Computed values

Crystal; Space group; Functional; Average distance from Cr to its 5 nearest neighbors [Å]
W2CrMoO12; Pmm2; PBEsol; 1.792